Calculated properties

Compound  System  Functional  Remark  Reaction threshold energy from thermochemistry at 0 K [eV]
the gas-phase dissociative electron attachment e⁻ + SnMe(SiH3) → SnMe + SiH3⁻  -  PBE0-D3(BJ)//ωB97X-D3(BJ)  not checked against measurements  0.85
gas-phase DEA reaction TaClBr<sub>2</sub> + e⁻ → TaClBr + Br⁻  -  ωB97M-V//ωB97X-D3(BJ)  not checked against measurements; a ground state's spin is unsure  0.82
neutral loss of CO on electron ionization of gas-phase RuH<sub>2</sub>(CO)<sub>4</sub> (giving rearranged RuH<sub>2</sub>(CO)<sub>3</sub>⁺ + 2e⁻)  -  B2GP-PLYP-D3(BJ)//ωB97X-D3(BJ)  not checked against measurements  9.65
dissociative attachment process e + YCl<sub>2</sub>(SH) → Cl + YCl(SH)⁻ in the gas phase  -  r2SCAN-D4//ωB97X-D3(BJ)  not checked against measurements  4.18
dissociative ionization of gaseous C<sub>2</sub>H<sub>3</sub>Cl by electron impact to give rearranged CHClCH⁺, neutral H and 2 outgoing electrons  parent molecule: chloroethylene  ωB97M-V//ωB97X-D3(BJ)  -  12.64
gas-phase dissociative electron attachment e⁻ + GeMe3(acac) → GeMe3⁻ + acac  acac: acetylacetonato  PBE0-D3(BJ)//ωB97X-D3(BJ)  not checked against measurements  2.11
gas-phase dissociative ionization e⁻ + Mo(iPr)F5 → MoF5 + iPr⁺ + 2 e⁻  -  r2SCAN-D4//ωB97X-D3(BJ)  not checked against measurements  8.64
the gas-phase dissociative ionization e⁻ + MoO2(OiPr) → MoO2⁺ + OiPr + 2 e⁻  -  r2SCAN-D4//ωB97X-D3(BJ)  not checked against measurements  13.14
gas-phase dissociative ionization e⁻ + GaMe(OH) → Ga(OH)⁺ + CH3 + 2 e⁻  -  B2GP-PLYP-D3(BJ)//ωB97X-D3(BJ)  not checked against measurements  10.44
the gas-phase dissociative electron attachment e⁻ + RuCp(allyl)(CO) → RuCp(CO) + allyl⁻  -  B2GP-PLYP-D3(BJ)//ωB97X-D3(BJ)  not checked against measurements  3.50
electron-impact ion-pair formation from gas-phase PHCl giving PCl⁺ and H⁻  -  PBE0-D3(BJ)//ωB97X-D3(BJ)  not checked against measurements  11.65
gas-phase dissociative ionization e⁻ + Fe(C4H6) → Fe + 1,3-C4H6⁺ + 2 e⁻  ligand: butadiene  ωB97M-V//ωB97X-D3(BJ)  not checked against measurements; unsure, as CCSD(T) disagrees  9.50
gas-phase dissociative electron attachment e⁻ + TiMe4 → TiMe3 + CH3⁻  -  ωB97M-V//ωB97X-D3(BJ)  not checked against measurements  2.55
electron-impact ion-pair formation from gas-phase GeFI giving GeI⁺ and F⁻  -  PBE0-D3(BJ)//ωB97X-D3(BJ)  not checked against measurements  9.17
gas-phase dissociative ionization e⁻ + SiMe2Cl2 → SiMe2Cl⁺ + Cl + 2 e⁻  -  ωB97M-V//ωB97X-D3(BJ)  not checked against measurements  11.59
gas-phase electron-impact dissociative ionization CFClI + e⁻ → F⁺ + CClI + 2e⁻  -  B2GP-PLYP-D3(BJ)//ωB97X-D3(BJ)  not checked against measurements  21.64
the gas-phase ion-pair formation e⁻ + Si(vinyl)2 → Si(vinyl)⁺ + C2H3⁻ + e⁻  -  CCSD(T)//ωB97X-D3(BJ)  not checked against measurements  9.77
gas-phase DEA reaction SnCl<sub>2</sub>(NH<sub>2</sub>) + e⁻ → SnCl(NH<sub>2</sub>) + Cl⁻  -  PBE0-D3(BJ)//ωB97X-D3(BJ)  not checked against measurements  -1.49
the gas-phase dissociative electron attachment e⁻ + SnMe2F → SnMeF + CH3⁻  -  B2GP-PLYP-D3(BJ)//ωB97X-D3(BJ)  not checked against measurements  1.27
the gas-phase dissociative ionization e⁻ + IMe → C4H5N2⁺ (SMILES C[N+]1=[C-][N]C=C1) + CH3 + 2 e⁻  parent molecule: 1,3-dimethylimidazol-2-ylidene  ωB97M-V//ωB97X-D3(BJ)  -  11.83
gas-phase DEA reaction SiH<sub>4</sub> + e⁻ → SiH<sub>3</sub> + H⁻  -  PBE0-D3(BJ)//ωB97X-D3(BJ)  not checked against measurements  3.12
gas-phase ion-pair formation e⁻ + AlMe2(NHtBu) → AlMe(NHtBu)⁺ + CH3⁻ + e⁻  -  r2SCAN-D4//ωB97X-D3(BJ)  not checked against measurements  9.31
the gas-phase dissociative electron attachment e⁻ + EtCpH → C7H9⁻ (SMILES C[CH]C1=CC=CC1) + H  parent molecule: 1-ethylcyclopentadiene  CCSD(T)//ωB97X-D3(BJ)  not checked against measurements  2.88
F-atom loss on electron ionization of gaseous SnF<sub>4</sub>(OH<sub>2</sub>) (products: SnF<sub>3</sub>(OH<sub>2</sub>)⁺ + F + 2 e⁻)  -  r2SCAN-D4//ωB97X-D3(BJ)  not checked against measurements  13.02
gas-phase dissociative ionization e⁻ + Hf(OiPr)3 → Hf(OiPr)2 + OiPr⁺ (rearranged) + 2 e⁻  -  B2GP-PLYP-D3(BJ)//ωB97X-D3(BJ)  not checked against measurements  10.59
the gas-phase dissociative ionization e⁻ + Mo(cod)(CO)4 → Mo(CO)4 + cod⁺ + 2 e⁻  cod: 1,5-cyclooctadiene  r2SCAN-D4//ωB97X-D3(BJ)  not checked against measurements  10.51
gas-phase dissociative ionization e⁻ + V(iPr)Cl3 → V(iPr)Cl2⁺ + Cl + 2 e⁻  -  r2SCAN-D4//ωB97X-D3(BJ)  not checked against measurements  11.39
dissociative electron capture by gaseous FeCl(CO)<sub>3</sub> to form the FeCl(CO)<sub>2</sub>⁻ anion and neutral CO  -  PBE0-D3(BJ)//ωB97X-D3(BJ)  not checked against measurements; the double hybrid and the other functionals disagree; a ground state's spin is unsure  -1.32
the gas-phase dissociative electron attachment e⁻ + BH(OH) → BH⁻ + OH  -  PBE0-D3(BJ)//ωB97X-D3(BJ)  not checked against measurements  5.44
gas-phase electron-impact dissociative ionization SiFCl<sub>2</sub>Br + e⁻ → Br⁺ + SiFCl<sub>2</sub> + 2e⁻  -  PBE0-D3(BJ)//ωB97X-D3(BJ)  not checked against measurements  15.70
gas-phase dissociative ionization e⁻ + CF3C≡CF → CF3CC + F⁺ + 2 e⁻  parent molecule: tetrafluoropropyne  r2SCAN-D4//ωB97X-D3(BJ)  -  23.14
gas-phase dissociative electron attachment e⁻ + α-terpinene → C7H9⁻ (SMILES CC1=CC=[C]CC1) + iPr  parent molecule: 1-isopropyl-4-methyl-1,3-cyclohexadiene  ωB97M-V//ωB97X-D3(BJ)  not checked against measurements  3.31